LDA gives intermetallic MnPt8 (I4/mmm) (+6.75% [100]/[001] shear strain) a density of states within about 0.2 eV of the Fermi level of 1.249 states/eV per atom, a spin polarisation near the Fermi level of 26.16 % and a largest spin moment on one atom of 3.422 μB.

rVV10 predicts that ZrMoSe3Te (P3m1) (pressurized to 4 GPa) has a density of states within about 0.2 eV of the Fermi level of 0.553 states/eV per atom.

PBEsol predicts that Ta4CuAl3 (P3m1) has a density of states within about 0.2 eV of the Fermi level of 0.731 states/eV per atom.

HISS gives Au4GeBi2S (I4/mmm) a density of states within about 0.2 eV of the Fermi level of 0.303 states/eV per atom.

TM predicts that intermetallic Ag3InAl6 (P-3m1) (remark: doubtful) has a density of states within about 0.2 eV of the Fermi level of 0.334 states/eV per atom.

LDA predicts that BaCu2Si (R-3m) has a density of states within about 0.2 eV of the Fermi level of 0.471 states/eV per atom and a mean Fermi velocity of 5.351 10⁵ m/s.

vdW-DF3-opt1 gives SnGe5 (Imm2) (+3% biaxial strain in the (010) plane) a density of states within about 0.2 eV of the Fermi level of 0.073 states/eV per atom.

LDA predicts that NbWSe2Te2 (P3m1) has a density of states within about 0.2 eV of the Fermi level of 0.568 states/eV per atom.

PBEsol predicts that scandium rhodium phosphide (Sc6RhP2) (P-62m) has a density of states within about 0.2 eV of the Fermi level of 1.361 states/eV per atom, a shear modulus (Hill average) of 43.86 GPa, a Young's modulus (Hill average) of 114.2 GPa, an elastic constant C11 of 148.7 GPa, an elastic constant C12 of 85.40 GPa and an elastic constant C13 of 67.99 GPa.

rev-vdW-DF2 gives intermetallic Hf3TiSn2 (Fmm2) a density of states within about 0.2 eV of the Fermi level of 0.437 states/eV per atom.

HSE12+SOC predicts that intermetallic V2MoAl (Ama2) has a density of states within about 0.2 eV of the Fermi level of 0.448 states/eV per atom.

r²SCAN+SOC predicts that YHfPdCu (F-43m) has a density of states within about 0.2 eV of the Fermi level of 0.666 states/eV per atom.

HSE12s gives Sc4PdNi2Cu (R-3m) (+3% shear strain between [0001] and [1-100]) a density of states within about 0.2 eV of the Fermi level of 0.507 states/eV per atom, an energy relative to the unstrained cell of 2.133 meV/atom and a shear stress of 1.386 GPa.

LDA (VWN) gives intermetallic AgCuAl4 (P4/mmm) a density of states within about 0.2 eV of the Fermi level of 0.262 states/eV per atom.

HSE06 predicts that Au2CuSbS4 (I-42m) has a density of states within about 0.2 eV of the Fermi level of 0.022 states/eV per atom.

LDA gives intermetallic PdAu2 (C2/m) a density of states within about 0.2 eV of the Fermi level of 0.386 states/eV per atom.

mBEEF predicts that Ti3NbN4 (I4/mmm) has a density of states within about 0.2 eV of the Fermi level of 0.434 states/eV per atom.

r²SCAN+rVV10 predicts that hafnium titanium nitride (Hf2TiN) (P63/mmc) has a density of states within about 0.2 eV of the Fermi level of 0.777 states/eV per atom.

WC gives calcium platinum nitride (CaPtN) (P4/mmm) a density of states within about 0.2 eV of the Fermi level of 0.340 states/eV per atom and a mean Fermi velocity of 7.505 10⁵ m/s.

HSE06 gives Zr2Ti2GeSi (P4mm) (under biaxial strain of +1% in the (001) plane) a density of states within about 0.2 eV of the Fermi level of 0.653 states/eV per atom, an energy relative to the unstrained cell of 2.654 meV/atom and a mean in-plane stress, positive in tension of 2.118 GPa.

LDA predicts that intermetallic LiPtAl2 (Fm-3m) has a density of states within about 0.2 eV of the Fermi level of 0.238 states/eV per atom and a mean Fermi velocity of 10.02 10⁵ m/s.

PBEsol gives AlB2-type vanadium diboride (P6/mmm) a density of states within about 0.2 eV of the Fermi level of 0.398 states/eV per atom and a mean Fermi velocity of 4.985 10⁵ m/s.

HSE06 gives V6CN2 (P312) (using the Ta6CN2 cell parameters) a density of states within about 0.2 eV of the Fermi level of 0.436 states/eV per atom.

r²SCAN gives iron rhodium cobalt silicide (FeRhCoSi) (F-43m) ([001] axis strained uniaxially by +1%) a density of states within about 0.2 eV of the Fermi level of 0.627 states/eV per atom, a mean Fermi velocity of 3.651 10⁵ m/s, a spin polarisation near the Fermi level of -50.43 %, a largest spin moment on one atom of 3.263 μB, an energy relative to the unstrained cell of 0.386 meV/atom and a uniaxial stress, positive in tension of 1.156 GPa.

r²SCAN predicts that calcium silver silicide (Ca3Ag2Si) (P4/mmm) (using the Ca3Ag2Ga cell parameters) has a density of states within about 0.2 eV of the Fermi level of 0.462 states/eV per atom, a Drude plasma energy (mean over directions) of 5.399 eV, a Drude plasma energy (in the basal plane) of 5.967 eV, a Drude plasma energy (along c) of 4.028 eV, a resistivity times mean free path, ρλ (mean over directions) of 13.68 10⁻¹⁶ Ω m² and a resistivity times mean free path, ρλ (in the basal plane) of 10.93 10⁻¹⁶ Ω m².

r²SCAN+SOC predicts that intermetallic Y2Ir2Cu (Immm) has a density of states within about 0.2 eV of the Fermi level of 0.601 states/eV per atom.

r²SCAN+rVV10 gives γ-titanium aluminide (P4/mmm) (uniaxial strain ∥ [001]: -3%, transverse dimensions constant) a density of states within about 0.2 eV of the Fermi level of 0.793 states/eV per atom, a mean Fermi velocity of 4.106 10⁵ m/s, an energy relative to the unstrained cell of 8.859 meV/atom and a uniaxial stress, positive in tension of -5.668 GPa.

HISS gives CaIr2SiP (I4mm) (using the CaCo2SiP cell parameters) a density of states within about 0.2 eV of the Fermi level of 0.197 states/eV per atom.

LDA predicts that yttrium gold zinc silicide (Y2AuZnSi2) (P-6m2) has a density of states within about 0.2 eV of the Fermi level of 0.624 states/eV per atom.

LDA predicts that nickel gallium silicide (Ni3GaSi2) (P6/mmm) has a density of states within about 0.2 eV of the Fermi level of 0.338 states/eV per atom.

rVV10 gives zirconium niobium telluride (ZrNb2Te6) (P-31m) a density of states within about 0.2 eV of the Fermi level of 0.685 states/eV per atom, a shear modulus (Hill average) of 21.73 GPa, a Young's modulus (Hill average) of 53.99 GPa, an elastic constant C11 of 85.31 GPa, an elastic constant C12 of 22.39 GPa and an elastic constant C13 of 17.51 GPa.

r²SCAN-L gives Au3PS4 (P-43m) a density of states within about 0.2 eV of the Fermi level of 0.100 states/eV per atom.